LaMgOsSi2 (P4/nmm); PBE; magnetic moment: 0.00 μ_B/atom